When the loss of CF2 from CHF2CF2 to give CHF2 in the gas phase (parent molecule: 1,1,2,2-tetrafluoroethyl radical) is calculated with B2GP-PLYP-D3(BJ)//ωB97X-D3(BJ) (remark: not checked against measurements), the D_0 is 2.34 eV. We ran CCSD(T)//ωB97X-D3(BJ) on the gas-phase dissociation BMe(NH2) → BMe + NH2 (remark: not checked against measurements) and found that its D_0 is 4.44 eV.